* C6H18N8O6Te2 (space group P-1): r2SCAN+D3(BJ) VRH shear modulus G 10.26 GPa, Young's modulus E in the Hill approximation 25.57 GPa, ν_VRH 0.246
* Mo2VO8 (space group P-3m1): PBEsol+DMFT largest long-lived d-shell local moment in the paramagnetic state 0.854 μ_B, largest instantaneous d-electron local moment 1.538 μ_B
* TaNbC2 (space group P2/m), P4/mmm order: PBEsol DOS within ~0.4 eV of EF 0.337 states/eV per atom, E − E(P2/m ordering) 1.388 meV atom⁻¹
* Pu2C3-type Y2C3, under uniaxial strain of -3% in the [110] direction, other dimensions fixed: mBEEF DOS within ~0.4 eV of EF 0.283 states/eV per atom, energy relative to the unstrained structure 5.244 meV atom⁻¹, tension-positive uniaxial stress -6.253 GPa
* Ru4IrCo (space group P3m1), -2.4% uniaxial strain along [11-20], other dimensions held: PBEsol+DMFT calculated band-gap energy 0.0 eV
* ordered BCl1.5I1.5 (space group P-6): HSE06+BSE exciton binding energy (lowest direct state) 2.483 eV, energy of the first bright exciton 2.652 eV
* Cd2HgS2Se (space group P3m1): PBEsol (remark: without LO-TO splitting) highest phonon wavenumber at q = 0 (without LO–TO splitting) 281 cm-1
* Mo2Ti2C3 (space group R-3m): HSE06 DOS within ~0.2 eV of EF 0.425 states/eV per atom